{"compound": "monolayer GaS supported on a monolayer of polar α-phase In₂Se₃", "system": "√3×√3 polar layer rotated 30° and strained to the 2×2 GaS lattice, with its polarization and tetrahedrally coordinated side toward the overlayer", "method": "rev-vdW-DF2 with spin-orbit coupling", "remark": "not checked against measurements", "CBM of GaS relative to the CBM of the polar layer [eV]": 0.791, "conduction band minimum of GaS relative to the vacuum level below the polar layer [eV]": -5.110}
{"compound": "stack of pseudomorphic GaP on Si(001)", "system": "heterointerface 2", "method": "HSE06 hybrid DFT", "remark": "not checked against measurements", "conduction band offset (CBM of GaP less that of Si) [eV]": 0.34}
{"compound": "GaAs(001)/AlAs heterostructure with AlAs pseudomorphic to GaAs", "system": "heterointerface 1", "method": "HSE06 hybrid DFT", "remark": "not checked against measurements", "conduction band offset (CBM of AlAs less that of GaAs) [eV]": 0.22}
{"compound": "monolayer InSe on a polar monolayer of α-In2Se3-type Al2Te3", "system": "1×1 on 1×1 cells, the polar layer strained to fit, the polar layer's dipole towards InSe, which lies on its fourfold side", "method": "HSE06 on r2SCAN+rVV10 geometries", "remark": "not checked against measurements", "CBM of InSe relative to the CBM of the polar layer [eV]": -0.998, "conduction band minimum of InSe relative to the vacuum level below the polar layer [eV]": -5.421}
{"compound": "monolayer WS2 on a polar monolayer of CuInP2Se6", "system": "2×2 on 1×1 cells, the polar layer strained to fit, the polar layer's dipole towards WS2, which lies on its side with the Cu", "method": "rev-vdW-DF2 with spin-orbit coupling", "remark": "not checked against measurements", "CBM of WS₂ relative to the CBM of the polar layer [eV]": 0.338, "conduction band minimum of WS₂ relative to the vacuum level below the polar layer [eV]": -4.388}
{"compound": "monolayer PtS2 on a polar monolayer of CuInP2S6", "system": "√3×√3 on 1×1 cells, rotated by 30°, the polar layer strained to fit, the polar layer's dipole towards PtS2, which lies on its side with the Cu", "method": "r2SCAN+rVV10", "remark": "not checked against measurements", "CBM of PtS₂ relative to the CBM of the polar layer [eV]": -0.692, "conduction band minimum of PtS₂ relative to the vacuum level below the polar layer [eV]": -5.045}